Task: estimate the MS-PBEl result for Ti4C2SbP (P-6m2).
Answer: density of states within about 0.4 eV of the Fermi level 0.475 states/eV per atom

Task: estimate the DFT-PBEsol result for v_Cu^0 in Ti-Mo-Cu compound Ti6MoCu (I4/mmm) (supercell size: 32 atoms).
Answer: density of states within about 0.4 eV of the Fermi level 1.262 states/eV per atom

Q: What does DFT-PBEsol give for chromium cobalt germanide (Cr2CoGe) (F-43m) (remark: doubtful)?
A: The density of states within about 0.4 eV of the Fermi level is 0.959 states/eV per atom, the spin polarisation near the Fermi level is 67.30 % and the largest spin moment on one atom is 1.613 μB.

Task: estimate the r2SCAN+SOC result for Sc4C2Bi (R-3m).
Answer: density of states within about 0.4 eV of the Fermi level 0.553 states/eV per atom

Task: estimate the r2SCAN+D3(BJ) result for 1T-NbS2.
Answer: density of states within about 0.4 eV of the Fermi level 0.520 states/eV per atom

Q: What does r2SCAN+D3(BJ)-ATM give for the Cd-Sc-In compound CdSc2In (C2/m)?
A: The density of states within about 0.4 eV of the Fermi level is 0.707 states/eV per atom.

Q: What does r2SCAN+D3(BJ) give for copper vanadium sulfide (Cu2VS4) (P-42m)?
A: The density of states within about 0.4 eV of the Fermi level is 0.622 states/eV per atom.

Q: What does HSEsol give for PdAu7 (Fm-3m)?
A: The density of states within about 0.4 eV of the Fermi level is 0.209 states/eV per atom.

Task: estimate the DFT-r2SCAN result for Ge_As in Cu3AsSSe3 (Cm) (1 out of 4).
Answer: density of states within about 0.4 eV of the Fermi level 0.352 states/eV per atom

Task: estimate the DFT-r2SCAN result for N_C in nickel indium carbide (Ni3InC) (R-3m) (1 out of 7).
Answer: density of states within about 0.4 eV of the Fermi level 0.472 states/eV per atom

Q: What does DFT-r2SCAN give for RbAgInCl6 (C2) (remark: doubtful: the average over energy may be far from the value at the Fermi level itself, and can even change the other way)?
A: The density of states within about 0.4 eV of the Fermi level is 0.331 states/eV per atom.

Task: estimate the r2SCAN+rVV10 result for Bi_Si (site 1 of 3) in cobalt hafnium zirconium silicide (Co6HfZr2Si6) (I4/mmm) (dopant: Bi, 8.33%).
Answer: density of states within about 0.4 eV of the Fermi level 0.525 states/eV per atom

Task: estimate the DFT-HSE06 result for Ag_Pd (site 2 of 2) in Ca-Pd compound Ca2Pd (P31m) (1 out of 9).
Answer: density of states within about 0.4 eV of the Fermi level 0.438 states/eV per atom

Q: What does DFT-PBEsol give for L21 ZrRu2Sn?
A: The density of states within about 0.4 eV of the Fermi level is 0.204 states/eV per atom.

Q: What does BEEF-vdW give for Zr_Zn^0 in Zr-Zn-Sn compound Zr5Zn2Sn (Fmmm) (supercell size: 32 atoms)?
A: The density of states within about 0.4 eV of the Fermi level is 1.157 states/eV per atom.

Task: estimate the r2SCAN+SOC result for Hf8C5N3 (R-3m).
Answer: density of states within about 0.4 eV of the Fermi level 0.193 states/eV per atom

Task: estimate the DFT-PBEsol result for the Fe-Co-Ni compound FeCoNi2 (Pm) (remark: doubtful: it relaxed to a cell whose proportions differ from the given one's by over 8%).
Answer: density of states within about 0.4 eV of the Fermi level 1.099 states/eV per atom, spin polarisation near the Fermi level -50.55 % and largest spin moment on one atom 2.614 μB

Q: What does DFT-r2SCAN give for v_La^0 in Ca-Mg-La-Ag compound CaMgLaAg (P4mm) (supercell size: 32 atoms)?
A: The density of states within about 0.4 eV of the Fermi level is 0.797 states/eV per atom.

Task: estimate the DFT-PBEsol result for the Ag-Cu compound Ag5Cu3 (R-3m).
Answer: density of states within about 0.4 eV of the Fermi level 0.282 states/eV per atom

Q: What does MS0 give for W substituting for Nb (next to 8 Mn and 6 Nb) in Nb3Mn2Ru (P4/mmm) (1 in 12)?
A: The density of states within about 0.4 eV of the Fermi level is 0.644 states/eV per atom.

Q: What does DFT-PBEsol give for Y_Zn^0 (14-fold site) in Mg-Y-Zn compound MgY3Zn4 (R-3m) (supercell size: 32 atoms)?
A: The density of states within about 0.4 eV of the Fermi level is 0.708 states/eV per atom.

Task: estimate the DFT-r2SCAN result for a neutral Zn-on-Ga antisite in Zn3Ga3Al (R-3) (28-atom cell).
Answer: density of states within about 0.4 eV of the Fermi level 0.271 states/eV per atom

Task: estimate the DFT-HSE06 result for Cu_i^0 in Mn2CrGeS6 (R3) (supercell size: 30 atoms).
Answer: density of states within about 0.4 eV of the Fermi level 0.277 states/eV per atom, spin polarisation near the Fermi level 31.62 %, net spin moment of the cell 33.85 μB and largest spin moment on one atom 4.352 μB

Q: What does DFT-r2SCAN give for Hf6Ti6Al3In (Fmm2)?
A: The density of states within about 0.4 eV of the Fermi level is 0.875 states/eV per atom and the energy of mixing from Hf3Ti3Al2 and Hf3Ti3In2 in the Pmm2 structure is 5.180 meV/atom.

Q: What does optB88-vdW give for Ta substituting for Ti (12-fold site) in Ti5Se4 (I4/m) (1 in 15)?
A: The density of states within about 0.4 eV of the Fermi level is 0.734 states/eV per atom.

Q: What does r2SCAN+SOC give for a neutral O vacancy (4-fold site) in NaUO4 (R-3m) (24-atom cell) (remark: doubtful)?
A: The density of states within about 0.4 eV of the Fermi level is 0.458 states/eV per atom.

Q: What does DFT-PBEsol give for YbPt3 (Pm-3m)?
A: The density of states within about 0.4 eV of the Fermi level is 4.464 states/eV per atom, the shear modulus (Hill average) is 77.55 GPa, the Young's modulus (Hill average) is 205.2 GPa, the elastic constant C11 is 270.5 GPa, the elastic constant C12 is 154.9 GPa and the elastic constant C44 is 94.42 GPa.

Q: What does DFT-r2SCAN give for the Ru-Pt-Co-Al compound Ru2PtCoAl4 (P4/mmm)?
A: The density of states within about 0.4 eV of the Fermi level is 0.381 states/eV per atom.

Q: What does DFT-HSE06 give for Fe substituting for Cu (site 2 of 2) in Y2Cu2Te (P-6m2) (1 in 12)?
A: The density of states within about 0.4 eV of the Fermi level is 0.507 states/eV per atom, the spin polarisation near the Fermi level is -0.77 %, the net spin moment of the cell is 0.138 μB and the largest spin moment on one atom is 2.949 μB.

Task: estimate the r2SCAN+SOC result for the Au-Ag compound Au3Ag2 (I4/mmm).
Answer: density of states within about 0.4 eV of the Fermi level 0.242 states/eV per atom

Q: What does MS0 give for ZnInAl10 (C2/m)?
A: The density of states within about 0.4 eV of the Fermi level is 0.342 states/eV per atom.

Q: What does rev-vdW-DF2 give for In_Si (site 2 of 2) in W2TiSi2C5 (R3m) (1 out of 8)?
A: The density of states within about 0.4 eV of the Fermi level is 0.388 states/eV per atom.